- TiNb₂As (P1, No. 1), neutral Nb-on-As antisite defect, 32-atom cell, μi = μi(pure element): r2SCAN+SOC (remark: doubtful: it includes the strain energy of another functional's geometry) formation energy 3.9 eV
- scheelite-type ScVO₄, Lu dopant on a vanadium site, 1 out of 8: DFT-r2SCAN net spin moment of the cell 2 μB, largest spin moment on one atom 0.309 μB
- HfZr₄TiN₆ (P4mm, No. 99): HSE12s density of states within about 0.4 eV of the Fermi level 0.304 states/eV per atom
- BaCaPt₃Cu (R3m, No. 160): DFT (LDA) density of states within about 0.4 eV of the Fermi level 0.453 states/eV per atom
- TaSiTe (P4/nmm, No. 129), Br dopant on a Te site, 1 out of 8: optB88-vdW substitution energy -0.1 eV
- ordered Zr₀.₅Ti₀.₅Pd₃ (P6₃/mmc, No. 194): EAM (force field) elastic constant C44 26.78 GPa, highest zone-centre vibration of the computed cell 233.3 cm⁻¹, energy of mixing from TiPd3 and ZrPd3 in the P63/mmc structure -7.393 meV/atom, Poisson's ratio (Hill average) 0.401, longitudinal speed of sound in a polycrystal 4.406 km/s, transverse speed of sound in a polycrystal 1.793 km/s
- AgAlTe₂ (P-4m2, No. 115): DFT-HSE06 elastic constant C44 22.04 GPa, Poisson's ratio (Hill average) 0.333, longitudinal speed of sound in a polycrystal 3.622 km/s, transverse speed of sound in a polycrystal 1.814 km/s, elastic Debye temperature 193.4 K
- cubic antiperovskite Ba₃SnO, La dopant on a Ba site, 16.7% La substitution: DFT (LDA) calculated gap between filled and empty levels 0.000 eV